DFT results

CaCl2Cs2I2 (I4/mmm) by PET-MAD-S 1.6 (machine-learned potential) => bulk modulus 13 GPa
tetragonal scheelite BiO4V, -2% biaxial strain in the (001) plane by r2SCAN+D3(BJ)-ATM => calculated band gap 2.40 eV